Computed values

austenite (Fe) / DFT (PBE) (remark: not the ground state) / density 8.803 g/cm³ / mean distance to the nearest neighbour 2.461 Å / lattice constant a 3.480 Å / mean distance from the Fe site to its 12 nearest neighbours 2.461 Å [experiment: density = 7.65 g/cm³ (γ, fcc, high-temperature phase), a = 3.63 Å (γ, fcc, phase stable above 906 C)]